Simulation summary

At the r2SCAN level, InSc2Al4N7 (space group R3m) (on the lattice of InGa2Al4N7) shows a reciprocal of the direction-averaged inverse hole effective mass of 0.801 m0.
According to TASK, Al7P6Sb (space group Cm) (at 0.5 GPa) has a reciprocal of the direction-averaged inverse hole effective mass of 0.364 m0.
According to PBEsol, AgNa2AsS4 (space group I-4) has a reciprocal of the direction-averaged inverse hole effective mass of 2.502 m0.
According to LDA, CuMn2InS4 (space group I-42m) (on the lattice of CuMn2InSe4) (remark: doubtful) has a reciprocal of the direction-averaged inverse hole effective mass of 1.509 m0.
At the MGGAC level, C4Se6 (space group P21/c) shows a reciprocal of the direction-averaged inverse hole effective mass of 1.363 m0.
According to PBEsol, ZnMgO2 (space group C2/m) (-1.5% biaxial strain in the (001) plane) (remark: doubtful) has a reciprocal of the direction-averaged inverse hole effective mass of 1.033 m0.
According to r2SCAN+D4, C7H5NTe5 (space group P-1) (remark: doubtful: the gap is so narrow that the bands may be inverted) has a reciprocal of the direction-averaged inverse hole effective mass of 0.818 m0.
According to LDA, CO2 (space group P42/mnm) (remark: doubtful) has a reciprocal of the direction-averaged inverse hole effective mass of 2.801 m0.
According to PBEsol, Ca4Sr2SeTe5 (space group C2/m) (-2% uniaxial strain along [010]) has a reciprocal of the direction-averaged inverse hole effective mass of 0.336 m0, an energy relative to the unstrained structure of 2.248 meV per atom and a tension-positive uniaxial stress of -1.108 GPa.
According to r2SCAN+rVV10, Al5GaInP7 (space group R3m) (+2% biaxial strain in the (0001) plane) has a reciprocal of the direction-averaged inverse hole effective mass of 0.412 m0.
According to r2SCAN, Cu3Mg2SbO6 (space group R-3c) (remark: doubtful) has a reciprocal of the direction-averaged inverse hole effective mass of 4.108 m0.
At the r2SCAN level, BiSr2SbO6 (space group R-3) (at 4 GPa) shows a reciprocal of the direction-averaged inverse hole effective mass of 1.034 m0.
According to r2SCAN, Ag2KPCl6 (space group R3) (+1% biaxial strain in the (0001) plane) (remark: doubtful) has a reciprocal of the direction-averaged inverse hole effective mass of 2.484 m0.
According to rVV10, C6H8O4 (space group P1) (at 4 GPa) (remark: doubtful) has a reciprocal of the direction-averaged inverse hole effective mass of 4.167 m0.
According to LDA, GaAl2PAs2 (space group Imm2) has a reciprocal of the direction-averaged inverse hole effective mass of 0.228 m0.
At the LDA level, C27H22N2O (space group P-1) (at 2 GPa) shows a reciprocal of the direction-averaged inverse hole effective mass of 2.105 m0.
According to rVV10, C5H6N2O5 (space group P-1) (at 2 GPa) has a reciprocal of the direction-averaged inverse hole effective mass of 2.002 m0.
In experiments on SiC (6H, P63mc), the hole mass is 1 m_e. According to r2SCAN, 10H-silicon carbide (space group P3m1) has a reciprocal of the direction-averaged inverse hole effective mass of 0.605 m0.
At the HLE17 level, FeSr2AsO6 (space group I4/m) (spins ferromagnetic) (remark: doubtful) shows a reciprocal of the direction-averaged inverse hole effective mass of 1.379 m0.
According to r2SCAN+D3(BJ), As2S2Se (space group R3m) (+0.5% biaxial strain in the (0001) plane) (remark: doubtful) has a reciprocal of the direction-averaged inverse hole effective mass of 0.409 m0.
According to MGGAC, YVO4 (yttrium orthovanadate) (space group I41/amd) (remark: doubtful) has a reciprocal of the direction-averaged inverse hole effective mass of 4.252 m0.
At the LDA level, C7H4BrNO (space group P21) (remark: doubtful) shows a reciprocal of the direction-averaged inverse hole effective mass of 9.089 m0.
According to vdW-DF-C09, C2ClNO (space group P-1) (remark: doubtful) has a reciprocal of the direction-averaged inverse hole effective mass of 4.211 m0.
According to OFR2, Al3PAsSb (space group P3m1) has a reciprocal of the direction-averaged inverse hole effective mass of 0.296 m0.
According to r2SCAN+D3(BJ), Al2In2STe3 (space group P3m1) (+2% biaxial strain in the (0001) plane) has a reciprocal of the direction-averaged inverse hole effective mass of 0.258 m0, an energy relative to the unstrained structure of 6.289 meV per atom and a mean in-plane stress (negative in compression) of 1.583 GPa.
According to LAK, ZnCdSr2O2Se2 (space group P3m1) (on the lattice of Sr2CdZnO2S2) has a reciprocal of the direction-averaged inverse hole effective mass of 0.544 m0.
According to r2SCAN+D3(BJ), C8H26Al2N4 (space group P-1) (at 4.5 GPa) has a reciprocal of the direction-averaged inverse hole effective mass of 2.974 m0.
Measurements on unstrained PbSe (halite, Fm-3m) find a hole mass of 0.34 m_e. According to rev-vdW-DF2, PbSe (space group Cmcm) (on the lattice of PbS) (remark: doubtful) has a reciprocal of the direction-averaged inverse hole effective mass of 0.117 m0.
According to HSE06+D3, C6I6 (space group P21/c) (remark: doubtful) has a reciprocal of the direction-averaged inverse hole effective mass of 2.580 m0.
According to LDA, BaCrO4 (barium chromate) (space group I41/a) (at 5 GPa) has a reciprocal of the direction-averaged inverse hole effective mass of 2.170 m0.
According to PBEsol, Cs2SnBrCl3I2 (space group Cm) (remark: doubtful) has a reciprocal of the direction-averaged inverse hole effective mass of 0.853 m0.
According to PBEsol, InAl3P2SbAs (space group Cm) (+1% biaxial strain in the (100) plane) has a reciprocal of the direction-averaged inverse hole effective mass of 0.219 m0, an energy relative to the unstrained structure of 2.032 meV per atom and a mean in-plane stress (negative in compression) of 1.433 GPa.